| crystal | symmetry | case | method | remark | result |
|---|---|---|---|---|---|
| CrCo<sub>3</sub> intermetallic | Pm-3m | - | DFT-PBEsol | - | lowest q = 0 optical phonon frequency ν<sub>opt</sub> (minus sign if imaginary) 185.1 cm⁻¹ |
| BeCdO2 | I-42d | +2% uniaxial strain along [100] | PBEsol on HSE06 bands + spin-orbit coupling | - | direction-averaged μ<sub>e</sub> at room temperature 113.0 cm²/Vs; electron mobility along the stress direction at room temperature 125.2 cm²/Vs; average electron mobility perpendicular to the stress at room temperature 106.8 cm²/Vs |
| BeMg4Se3Te2 | Imm2 | - | DFT (r2SCAN) | - | static dielectric constant ε<sub>0</sub> 8 |
| HfTi3P2 | I4mm | - | DFT-PBEsol | - | lowest q = 0 optical phonon frequency ν<sub>opt</sub> (minus sign if imaginary) 135.0 cm⁻¹; phonon contribution to the basal-plane electrical resistivity at room temperature 15.89 μΩ cm; c-axis electron-phonon resistivity at room temperature 50.48 μΩ cm; λ 0.260; mean free path of electrons at room temperature 7.799 nm |
| Br<sub>2</sub>GaI | P-1 | external pressure of 6 GPa | rVV10 | without LO-TO splitting | highest-frequency Γ mode without LO–TO splitting 305 cm⁻¹ |
| copper(II) sulfide | P6<sub>3</sub>mc | under biaxial strain of -2.4% in the (0001) plane | r2SCAN+D3(BJ)-ATM | - | N(E) within ~0.4 eV of E<sub>F</sub> 0.719 states/eV per atom; average of the two in-plane principal stresses (tension taken as positive) -2.822 GPa |
| LuCoZn intermetallic | Imma | - | DFT-PBEsol | - | calculated density 10.84 g cm⁻³; mean nearest-neighbour (NN) spacing 2.616 Å; unit-cell edge length a 5.093 Å; unit-cell parameter b 5.226 Å; cell length c 6.887 Å; average Lu-site bond length (16 nearest neighbors) 3.003 Å |
| AsBe<sub>2</sub>CaP | I4mm | - | HSEsol | - | computed energy band gap 1.2 eV |